First-principles data

r2SCAN gives BaVO6P (P21/c) an electric field gradient (EFG) Vzz at barium nuclei of -7.91 ×10²¹ V/m², an EFG asymmetry parameter η at the Ba site of 0.84, a Ba NQCC (absolute value) of 45.2 MHz, a highest zero-field quadrupole resonance frequency of the Ba nuclei of 25.1 MHz, an electric field gradient (EFG) Vzz at vanadium nuclei of -7.19 ×10²¹ V/m² and an EFG asymmetry parameter η at the V site of 0.47.

r2SCAN predicts that SrGe2F11 (Ima2) has a m*h,a of 2.5 m_0, a mh* (∥ c) of 9.1 m_0 and a hole effective mass along the b axis of 9.2 m_0.

r2SCAN gives Sc4N2S3 (C2/m) a formation energy relative to the convex hull of 43 meV/atom, an energy of cohesion of 5.99 eV per atom and a mass density of 3.22 g cm⁻³.

r2SCAN+U gives Na2MnF4 (Pbam) an energy separation to the next valence band of the same spin of 0.36 eV.

r2SCAN predicts that HgAgLi2F8 (P-1) has a largest on-site spin moment (sphere-integrated) of 0.31 μ_B.

r2SCAN+rVV10 predicts that C6H8N4O6S2 (C2/c) has a formation energy relative to the convex hull of 217 meV/atom, an energy of cohesion of 4.61 eV per atom and a mass density of 1.95 g cm⁻³.

r2SCAN predicts that Ba4MgSbO8 (Cmmm) has a distance between the nearest antimony and oxygen atoms of 1.99 Å, a distance between the nearest magnesium and oxygen atoms of 2.09 Å and a distance between the nearest barium and oxygen atoms of 2.68 Å.

r2SCAN predicts that AlVO4 (I-4) has an occupation n_3p per Al atom of 0.6, an occupied Al 3p band center relative to the valence band maximum of -3.05 eV, an occupation n_3d per V atom of 2.9, an occupied V 3d band center relative to the valence band maximum of -3.21 eV, an occupation n_2p per O atom of 4.9 and an occupied O 2p band center relative to the valence band maximum of -2.07 eV.

r2SCAN gives Al3Pd2Ba (Cmcm) a distance between the nearest palladium and aluminum atoms of 2.54 Å and a distance between the nearest barium and aluminum atoms of 3.43 Å.

r2SCAN predicts that La8Si5Bi (I-4) has a resistivity–mean free path product along the worst axis of 98.9 ×10⁻¹⁶ Ω m².

r2SCAN+rVV10 gives C6H9Br2IN2 (P-1) a distance between the nearest hydrogen and nitrogen atoms of 1.01 Å, a distance between the nearest carbon and hydrogen atoms of 1.08 Å, a distance between the nearest carbon and nitrogen atoms of 1.34 Å, a C–C nearest-neighbor distance of 1.37 Å, a distance between the nearest hydrogen and bromine atoms of 2.55 Å and a distance between the nearest iodine and bromine atoms of 2.70 Å.

r2SCAN gives Ca2CuAlO5 (Ima2) a density of states at the Fermi energy of 0.033 per eV per atom.